First-principles data

Crystal	Symmetry	Functional	Result
AsSeO	#139	DFT-PBEsol	density of states within about 0.2 eV of the Fermi level 0.122 states/eV per atom
PdAuIn2	#225	DFT-PBEsol	density of states within about 0.2 eV of the Fermi level 0.252 states/eV per atom; mean Fermi velocity 10.99 10⁵ m/s